anticotunnite Mg$_{2}$Si, tin-for-silicon substitution, 1 in 16 | HISS | mean density of states in a window of roughly ±0.4 eV centred on E$_{F}$ 0.120 states/eV per atom
trigonal Ru$_{4}$Rh intermetallic (space group P-3m1) | HSE06 hybrid DFT | mean density of states in a window of roughly ±0.2 eV centred on E$_{F}$ 0.734 states/eV per atom
hexagonal HfAgZn intermetallic (space group P-62m), (10-10) facet, 6.7 Å film | r2SCAN meta-GGA | work function φ 4.27 eV
TlSe-type KInS$_{2}$ | DFT (PBEsol) | Debye characteristic temperature from elastic data 232.5 K
rhombohedral ScAsO$_{3}$ (space group R3m) | SOGGA11 | CBM effective mass 2.32 m_e
Cd4Hg2SeTe5 (space group P3m1) | r2SCANh | calculated largest eigenvalue gap in the neighborhood of the Fermi level 0.800 eV | calculated energy of the lowest unoccupied state relative to the highest occupied state 0.800 eV
Sr3AuIn3Ge2 (space group P-62m), (10-10) surface, 13.0 Å film | r2SCAN meta-GGA | ⟨d$_{NN}$⟩ 2.967 Å | geometric slab thickness excluding atomic radii 12.03 Å | separation of the closest pair of atoms 2.784 Å
rhombohedral CdAl$_{4}$Sb$_{4}$S (11-20) surface (space group R3m), 8.7 Å film | WC | ionization potential (IP) 4.97 eV
monoclinic Pt$_{5}$PdGe$_{2}$Si (space group Cm), neutral missing platinum atom (site 2 of 3), 27-atom cell, from the pure elements | rev-vdW-DF2 (remark: doubtful: it includes the strain energy of another functional's geometry) | formation energy 0.54 eV
V3Cr3Ge2 (space group R32) | r2SCAN meta-GGA | lowest zone-center optical phonon frequency (negative if imaginary) 154.5 cm-1
Bi2SSeI2 (space group Pm), sheet, 3 layers | HSE06+D3 (remark: doubtful) | EA 4.37 eV
tetragonal Zr$_{3}$Fe$_{2}$Ir intermetallic (space group P4/mmm) | SOGGA | mean density of states in a window of roughly ±0.2 eV centred on E$_{F}$ 0.642 states/eV per atom | spin polarisation near the Fermi level 43.62 % | largest local magnetic moment (spin contribution) 0.965 μB
t-Se, substitutional manganese, 5.56% Mn | r2SCAN+rVV10 | total spin moment m$_{s}$ of the cell 3.004 μB | largest local magnetic moment (spin contribution) 3.608 μB
monoclinic K$_{4}$InBrCl$_{4}$ (space group Cm) | HSE06 hybrid DFT | density ρ 2.456 g/cm3 | ⟨d$_{NN}$⟩ 3.166 Å | lattice parameter a 14.39 Å | cell length b 6.438 Å | lattice parameter c 10.17 Å | β angle of the conventional unit cell 135.0 degrees
orthorhombic VB (vanadium boride) (space group Pnma), (001) facet, 6.4 Å film | r2SCAN meta-GGA | ⟨d$_{NN}$⟩ 1.957 Å | geometric slab thickness excluding atomic radii 5.172 Å | separation of the closest pair of atoms 1.702 Å
tetragonal Rb$_{2}$NaMnF$_{6}$ (rubidium sodium manganese fluoride) (space group I4/mmm), (100) facet, 8.8 Å film | HSE06 hybrid DFT | ionization potential (IP) 7.14 eV